Within harmonic transition-state theory on optB88-vdW//rev-vdW-DF2, the reaction Mo((CH3)3CN)2(N(CH3)2)2* → Mo(CH3C(CH2)(CH3)N)((CH3)3CN)(N(CH3)2)2* + H* on Mo(110) precovered with 11.4 Si per nm² (1.75 nm² cell) (remark: the same calculation in rev-vdW-DF2 missed its lab check on clean surfaces' barriers; may be too fast, as any rise to the separated fragments isn't counted) is found to have a base-10 logarithm of the reactive sticking coefficient at 300 °C of -2.1.

Within ωB97M-V//ωB97X-D3(BJ), the gas-phase dissociative ionization e⁻ + YCl2(SH) → YCl2⁺ + SH + 2 e⁻ (remark: not checked against measurements) is found to have a 0 K thermochemical threshold energy of 10.62 eV.